First-principles data

[optB88-vdW] Pt3S2Se4 [C2/m, monoclinic], C2/m order with 39% unlike pairs (remark: doubtful: it includes the strain energy of another functional's geometry): energy relative to the C2/m order with 50% unlike pairs = -1.510 meV/atom
[revTPSS] ZnMg2O3 [C2/m, monoclinic] (remark: doubtful: it includes the strain energy of another functional's geometry): energy relative to the C2/m order with 50% unlike pairs = 3.773 meV/atom